Computed values

| compound | symmetry | method | result |
|---|---|---|---|
| orthorhombic SrIrZn | Imma, no. 74 | r2SCAN | Fermi-level density of states 0.56 per eV per atom |
| NiCo3As3S5 | R3 | r2SCAN | average volume per atom 15 Å³/atom |
| hexagonal U3HfSb5 | P63/mcm, no. 193 | r2SCAN+rVV10 | principal EFG component V_zz at the Hf site -18.7 ×10²¹ V/m²; quadrupole asymmetry parameter for hafnium 0.01; magnitude of C_Q(Hf) 1520 MHz; highest Hf NQR frequency 326 MHz |
| cubic Cs4SrU3O12 | Im-3m, no. 229 | r2SCAN | quadrupole asymmetry parameter for uranium 0.00 |
| Pd5Au2Zn2 | C2/m | r2SCAN | resistivity–mean free path product along the worst axis 16.1 ×10⁻¹⁶ Ω m² |
| V6InGa | Pm-3 | r2SCAN | CIELAB lightness 80; CIE 1976 a* coordinate -3; b* value 2; C* (CIELAB color) 3 |
| tetragonal Cr3Al4 | I4/mmm, no. 139 | HSE06 | calculated band gap 0.0 eV |
| orthorhombic ZrPdZn | Cmcm, no. 63 | r2SCAN | CIELAB lightness 76; CIE 1976 a* coordinate 6; b* value 0.00; C* (CIELAB color) 6 |
| Ti4GaC2 | Cmcm | r2SCAN | bulk elastic modulus 179 GPa |
| SrAu2Si2 | P4/nmm | r2SCAN | imaginary part of the interband dielectric function at 0.5 eV 55; imaginary part of the interband dielectric function at 0.75 eV 29; imaginary part of the interband dielectric function at 1 eV 19; imaginary part of the interband dielectric function at 1.25 eV 19; imaginary part of the interband dielectric function at 1.5 eV 15; imaginary part of the interband dielectric function at 2 eV 12 |
| orthorhombic LaSc2Mg | Immm, no. 71 | r2SCAN | mean La Bader volume 32.4 Å^3; mean Sc Bader volume 25.6 Å^3; mean Mg Bader volume 26.8 Å^3 |
| Rb2Al2Si3O10 | Fdd2 | r2SCAN | magnitude of C_Q(Al) 1.67 MHz; highest Al NQR frequency 0.455 MHz |
| monoclinic Sr2LaUO6 | P21/c, no. 14 | r2SCAN+U | minimum uranium–oxygen bond distance d_min 2.14 angstrom; minimum lanthanum–oxygen bond distance d_min 2.39 angstrom; minimum strontium–oxygen bond distance d_min 2.50 angstrom |
| tetragonal Fr2VCl6 | I4/mmm, no. 139 | r2SCAN+U+rVV10 | site-averaged V spin moment (incl. induced contributions) 1 μ_B |
| rhombohedral Na3Np4O12 | R-3, no. 148 | r2SCAN+U | mean net atomic charge of Na from Bader analysis 0.89 e; mean net atomic charge of Np from Bader analysis 2.76 e; mean net atomic charge of O from Bader analysis -1.14 e |
| hexagonal Li4Ba | P63/mmc, no. 194 | r2SCAN | real part ε_1 of the complex permittivity for 633 nm light -9.8; absorptive part ε_2 of the complex permittivity for 633 nm light 4.0 |